Formula & Space group & Case & Theory & Remark & Result \\
\hline
tetragonal LiCu$_{3}$Cl$_{4}$ & No. 121 & - & GFN1-xTB (tight binding) & - & G$_{H}$ 11.74 GPa; Young's modulus (Voigt–Reuss–Hill average) 32.58 GPa; elastic stiffness coefficient c$_{11}$ 56.81 GPa; elastic stiffness coefficient c$_{12}$ 43.89 GPa; elastic stiffness coefficient c$_{13}$ 43.64 GPa; elastic stiffness coefficient c$_{33}$ 56.95 GPa \\
orthorhombic SrTeO$_{4}$ & No. 60 & (001) slab, 7.6-Å-thick slab & HSE06 & - & mean nearest-neighbor separation 1.962 angstrom; film thickness (nucleus to nucleus) 6.891 angstrom; shortest nearest-neighbor distance 1.808 angstrom \\
orthorhombic Ta$_{2}$O$_{5}$ & No. 59 & $\mathrm{Si_{O}}$ (site 1 of 3), doped with 10% silicon & LDA & doubtful & cell spin magnetic moment 0.041 μB \\
orthorhombic Mn$_{3}$FeZn$_{2}$Al$_{2}$ & No. 69 & - & r2SCAN & - & average distance d$_{avg}$ from Mn to the 12 nearest atoms 2.661 angstrom \\
Sn3ZnO4 & Amm2 & sheet, 3 layers & optB86b-vdW+U & doubtful & CBM depth below vacuum 3.05 eV \\
FePt2Ni8 & C2/m & - & PBEsol & - & formation energy per atom -0.06 eV/atom \\
V2Ir3Zn & P4/mmm & (101) surface, 10.7 Å film & optB88-vdW & - & workfunction 4.71 eV \\
Ba2SrSeO6 & Fm-3m & - & PET-OMat-S+D3(BJ) (machine-learned potential) & - & mean atomic volume 14.9 Å3/atom \\
Mn2RuSn & F-43m & - & HSE06 & - & calculated bandgap 0.00 eV \\
hexagonal SrPdAu$_{4}$ & No. 187 & neutral $\mathrm{V_{Au}}$ (6-fold site), 36-site supercell & PBEsol & doubtful & density of electronic states g(E) within roughly 0.4 eV on either side of the Fermi level 0.251 states/eV per atom \\
monoclinic Al$_{6}$N$_{2}$P$_{3}$As & No. 8 & $\mathrm{Pb_{Al}}$ (site 6 of 6), on 1 of 18 sublattice sites & HSE06 & - & substitutional energy 3.71 eV \\
Ag3AsS4 & Pmn21 & Li substituting for As, 1 in 4 & PBEsol & - & unit-cell edge length a 7.679 angstrom; unit cell dimension b 6.635 angstrom; lattice constant c 6.635 angstrom; average distance from the impurity site to the 4 nearest atoms 2.314 angstrom; relative change in volume per atom -2.772 % \\